amorphous ZrO2, reaction Zr-O + H2S → Zr-SH + H-O of one molecule with one Zr-O bond, at one 2.01 Å bond picked for a low transition state, with the attacked Zr bonded to 6 O, and the leaving O to 3 Zr at angles of 99° and 151° to the bond, at the transition state by r²SCAN+rVV10 (remark: a learned potential made the glass; other bonds change too; the highest of 2 saddles; the attacked bond doesn't fully break; a higher saddle may lie on the way) -> imaginary-mode wavenumber with the rest of the host held rigid 179 cm⁻¹, internuclear distance r between the attacked zirconium and the leaving oxygen 2.06 angstrom, Zr(attacked)–S(molecule) distance 3.32 angstrom, distance of the transferred hydrogen atom from the molecule's sulfur atom 1.38 angstrom, distance between the leaving O and the transferred H 3.03 angstrom
glassy SiO_x at x = 1.5 (Si44O66 structural model), reaction Si-O + H2 → Si-H + H-O of one molecule with one Si-O bond, at one 1.65 Å bond picked for a low product, with the attacked Si bonded to 2 O and 2 Si, and the leaving O to 2 Si at an angle of 153° to the bond, at the transition state by r²SCAN+rVV10 (remark: the glass is a bond-switching model) -> imaginary-mode wavenumber with the rest of the host held rigid 986 cm⁻¹, internuclear distance r between the attacked silicon and the leaving oxygen 1.95 angstrom, Si···H separation of the attacked centre and the guest molecule's attacking atom 1.68 angstrom, H(attacking)–H(transferred) distance 1.14 angstrom, distance between the leaving O and the transferred H 1.13 angstrom